* monoclinic TbOsO4 (space group P2_1/c): DFT-HSE06 (remark: 4f levels left out) theoretical least direct gap 2.23 eV, theoretical band gap with spin-orbit coupling 1.75 eV
* Fe2Sc2OF10 (space group Fmmm): r²SCAN+U theoretical least direct gap 3.77 eV
* monazite-type CaSeO4 (space group P21/c): DFT-HSE06 theoretical least direct gap 4.48 eV, theoretical band gap with spin-orbit coupling 4.48 eV
* monoclinic Na21CaZr12O35(NO2) (space group Cm): DFT-HSE06 theoretical least direct gap 4.35 eV, density 4.00 g/cm³, energy above competing phases 57 meV/atom
* orthorhombic Pb5TiO8 (space group Cccm): DFT-HSE06 theoretical least direct gap 2.56 eV
* tetragonal BaNiTiO4 (space group I4/mmm): r²SCAN+U theoretical least direct gap 0.07 eV
* rhombohedral NaBrF2 (space group R-3m): DFT-HSE06 theoretical least direct gap 3.21 eV, theoretical band gap with spin-orbit coupling 2.98 eV
* orthorhombic TlCuFe2Se2S2 (space group Ccc2): DFT-HSE06 theoretical least direct gap 1.95 eV, theoretical band gap with spin-orbit coupling 1.74 eV
* orthorhombic Ca3AsP (space group Pnma): DFT-HSE06 theoretical least direct gap 1.87 eV
* trigonal Mg3O2(TeO3) (space group P-3m1): r²SCAN+rVV10 theoretical least direct gap 0.89 eV
* Y2ScN3 (space group C2/m): DFT-r2SCAN theoretical least direct gap 1.20 eV
* ZnRh2SnO6 (space group P-3m1): r²SCAN+rVV10 theoretical least direct gap 1.52 eV
* Cs4Ag2Ca2F11 (space group P4mm): DFT-HSE06 theoretical least direct gap 2.18 eV, density 4.48 g/cm³, energy above competing phases 36 meV/atom
* Sc2NbO5 (space group Pnnm): DFT-r2SCAN theoretical least direct gap 0.88 eV
* tetragonal Zn4P2S (space group P4_32_12): DFT-HSE06 theoretical least direct gap 1.99 eV
* BaSrCu2S3 (space group P21/m): DFT-r2SCAN theoretical least direct gap 1.49 eV